1. PrBiCu2O2S2 (P4mm): r2SCAN density of states effective mass for electrons 0.35 mₑ, N_C (300 K) 5.1e+18 cm⁻³, ΔE to next CB 1.48 eV, hole effective mass m_p* 2.5 mₑ, effective hole mass for density of states calculations 6.4 mₑ, effective density of states in the valence band at room temperature 4.1e+20 cm⁻³
2. rhombohedral Cs4Ce3NdS8 (R-3m): r²SCAN+rVV10 density of states effective mass for electrons 0.72 mₑ, N_C (300 K) 1.5e+19 cm⁻³, energy difference from the first conduction band to the next with the same spin 0.01 eV, exchange splitting between the conduction band minima of the two spin channels 0.08 eV, effective hole mass for density of states calculations 21 mₑ, effective density of states in the valence band at room temperature 2.4e+21 cm⁻³
3. orthorhombic UMoO5 (Pcca): r²SCAN+U density of states effective mass for electrons 11 mₑ, N_C (300 K) 9.8e+20 cm⁻³, energy difference from the first conduction band to the next with the same spin 0.00 eV, hole effective mass m_p* 1.6 mₑ, effective hole mass for density of states calculations 5.4 mₑ, effective density of states in the valence band at room temperature 3.1e+20 cm⁻³
4. triclinic C12H9ClN2O4 (P-1): r²SCAN+rVV10 density of states effective mass for electrons 5.2 mₑ, N_C (300 K) 3e+20 cm⁻³, ΔE to next CB 0.06 eV, hole effective mass m_p* 6.2 mₑ, effective hole mass for density of states calculations 5.1 mₑ, effective density of states in the valence band at room temperature 2.9e+20 cm⁻³
5. monoclinic In2Ta3Cl9 (C2/m): r²SCAN+rVV10 density of states effective mass for electrons 4.6 mₑ, N_C (300 K) 2.5e+20 cm⁻³, ΔE to next CB 0.01 eV, hole effective mass m_p* 1.7 mₑ, effective hole mass for density of states calculations 1.5 mₑ, effective density of states in the valence band at room temperature 4.8e+19 cm⁻³
6. rhombohedral CsYIn2Br6 (R3): r²SCAN+rVV10 density of states effective mass for electrons 3.5 mₑ, N_C (300 K) 1.6e+20 cm⁻³, ΔE to next CB 0.17 eV, hole effective mass m_p* 2.1 mₑ, effective hole mass for density of states calculations 1.9 mₑ, effective density of states in the valence band at room temperature 6.6e+19 cm⁻³
7. orthorhombic Li2TlF5 (Cmcm): r2SCAN density of states effective mass for electrons 0.83 mₑ, N_C (300 K) 1.9e+19 cm⁻³, ΔE to next CB 0.58 eV, hole effective mass m_p* 3.0 mₑ, effective hole mass for density of states calculations 15 mₑ, effective density of states in the valence band at room temperature 1.4e+21 cm⁻³
8. Na2TlHoI6 (R3): r²SCAN+rVV10 density of states effective mass for electrons 3.1 mₑ, N_C (300 K) 1.4e+20 cm⁻³, ΔE to next CB 0.10 eV, hole effective mass m_p* 1.9 mₑ, effective hole mass for density of states calculations 5.1 mₑ, effective density of states in the valence band at room temperature 2.9e+20 cm⁻³
9. FeSc7Br12 (R-3): r²SCAN+rVV10 density of states effective mass for electrons 7.4 mₑ, N_C (300 K) 5e+20 cm⁻³, energy difference from the first conduction band to the next with the same spin 0.01 eV, hole effective mass m_p* 3.2 mₑ, effective hole mass for density of states calculations 3.7 mₑ, effective density of states in the valence band at room temperature 1.8e+20 cm⁻³
10. cubic K2CePuO6 (Fm-3m): r2SCAN density of states effective mass for electrons 22 mₑ, N_C (300 K) 2.5e+21 cm⁻³, energy difference from the first conduction band to the next with the same spin 0.00 eV, hole effective mass m_p* 4.2 mₑ, effective hole mass for density of states calculations 3.9 mₑ, effective density of states in the valence band at room temperature 2e+20 cm⁻³
11. tetragonal Na2CaPuF8 (I-4m2): r2SCAN density of states effective mass for electrons 24 mₑ, N_C (300 K) 3e+21 cm⁻³, energy difference from the first conduction band to the next with the same spin 0.00 eV, exchange splitting between the conduction band minima of the two spin channels 0.99 eV, hole effective mass m_p* 25 mₑ, effective hole mass for density of states calculations 16 mₑ
12. monoclinic KGe2Se4 (Cm): r²SCAN+rVV10 density of states effective mass for electrons 0.90 mₑ, N_C (300 K) 2.1e+19 cm⁻³, ΔE to next CB 0.53 eV, hole effective mass m_p* 3.0 mₑ, effective hole mass for density of states calculations 7.0 mₑ, effective density of states in the valence band at room temperature 4.7e+20 cm⁻³
13. monoclinic NaClO2 (C2/c): r2SCAN density of states effective mass for electrons 1.7 mₑ, N_C (300 K) 5.8e+19 cm⁻³, ΔE to next CB 0.00 eV, hole effective mass m_p* 5.9 mₑ, effective hole mass for density of states calculations 6.4 mₑ, effective density of states in the valence band at room temperature 4.1e+20 cm⁻³
14. tetragonal LiTl2PdF6 (I4/mmm): r2SCAN density of states effective mass for electrons 2.0 mₑ, N_C (300 K) 7.1e+19 cm⁻³, energy difference from the first conduction band to the next with the same spin 0.54 eV, hole effective mass m_p* 20 mₑ, effective hole mass for density of states calculations 17 mₑ, effective density of states in the valence band at room temperature 1.8e+21 cm⁻³
15. tetragonal LiEuPS4 (I41/acd): r2SCAN density of states effective mass for electrons 2.2 mₑ, N_C (300 K) 8.2e+19 cm⁻³, energy difference from the first conduction band to the next with the same spin 0.00 eV, exchange splitting between the conduction band minima of the two spin channels 0.07 eV, effective hole mass for density of states calculations 29 mₑ, effective density of states in the valence band at room temperature 4e+21 cm⁻³
16. BaLuFe4O7 (P21): r²SCAN+U density of states effective mass for electrons 14 mₑ, N_C (300 K) 1.3e+21 cm⁻³, energy difference from the first conduction band to the next with the same spin 0.00 eV, exchange splitting between the conduction band minima of the two spin channels 0.12 eV, hole effective mass m_p* 33 mₑ, effective hole mass for density of states calculations 15 mₑ